Computed values

1. Sn2GePb (P-4m2): vdW-DF2 volume 40 Å³/atom
2. gallium antimonide GaSb (P4/mmm), pressurized to 6 GPa: GGA-PBEsol lowest optical phonon at the zone centre (negative if imaginary) 67.03 cm⁻¹
3. Li2TaNbO6 (R3), -2% uniaxial strain along [0001]: GLLB-SC (remark: doubtful) hole mass (harmonic mean over directions) 2.882 m_e
4. In8Te3Se3S2 (P3m1): PBE+D3(BJ) lattice constant a 4.109 Å, lattice constant c 33.70 Å, density 5.399 g/cm³, mean distance to the nearest neighbour 2.701 Å, shortest distance from Se to its first shell of neighbours 2.675 Å, longest distance from Se to its first shell of neighbours 2.680 Å
5. Al$_2$AsSb (R3m), uniaxially strained by -3% along [0001]: PBEsol+D3(BJ) calculated band gap 0.5 eV
6. YScGaN3 (P3m1): mBJ electron effective mass 0.46 m_e
7. niobium titanium silicide NbTi$_3$Si$_4$ (Pmmm), under biaxial strain of +2.4% in the (001) plane: revTPSS density of states within about 0.2 eV of the Fermi level 0.608 states/eV per atom
8. Hf4ZnSn (C2/m), +3% biaxial strain in the (001) plane, other dimensions held: GGA-PBEsol density of states within about 0.2 eV of the Fermi level 0.465 states/eV per atom, energy relative to the unstrained cell 27.53 meV/atom, mean in-plane stress, positive in tension 6.952 GPa
9. lithium bismuth cobalt oxide Li$_3$BiCo$_2$O$_6$ (C2/m): PBE+U largest spin moment on one atom 2.710 μB
10. As$_2$Ga$_3$P (Cm), uniaxially strained by -2.4% along [001]: HSE06@PBE calculated smallest direct gap 1.364 eV
11. AlC$_2$N (P222$_1$): SevenNet-0 (machine-learned potential) lowest optical phonon at the zone centre (negative if imaginary) 224.4 cm⁻¹
12. tetragonal Mg$_2$O$_4$Ti, under biaxial strain of -1.5% in the (001) plane: LDA calculated band gap 3.5 eV